Calculated properties

- LuOsB₂ (lutetium osmium boride) [Pnma]: r²SCAN unscreened plasma frequency 1.91 eV, RMS Fermi velocity 2.23 ×10⁵ m/s, ρ_0λ product 32.9 ×10⁻¹⁶ Ω m², ω_p,min 1.86 eV, max. plasma freq. 1.98 eV, ρλ along the most favorable axis 32.0 ×10⁻¹⁶ Ω m²
- LaCu₂As₂O₄Se₂ [C2/m]: r²SCAN unscreened plasma frequency 1.72 eV, RMS Fermi velocity 2.91 ×10⁵ m/s, ρ_0λ product 49.1 ×10⁻¹⁶ Ω m², ω_p,min 0.09 eV, max. plasma freq. 2.13 eV, ρλ along the most favorable axis 32.7 ×10⁻¹⁶ Ω m²
- Sc₄HfP₅ (scandium hafnium phosphide) [Immm]: r²SCAN unscreened plasma frequency 3.61 eV, RMS Fermi velocity 7.12 ×10⁵ m/s, ρ_0λ product 27.8 ×10⁻¹⁶ Ω m², ω_p,min 3.04 eV, max. plasma freq. 3.94 eV, ρλ along the most favorable axis 24.3 ×10⁻¹⁶ Ω m²
- YRhZn2 [Cmcm]: r²SCAN unscreened plasma frequency 4.45 eV, RMS Fermi velocity 5.04 ×10⁵ m/s, ρ_0λ product 13.7 ×10⁻¹⁶ Ω m², ω_p,min 2.63 eV, max. plasma freq. 5.23 eV, ρλ along the most favorable axis 9.96 ×10⁻¹⁶ Ω m²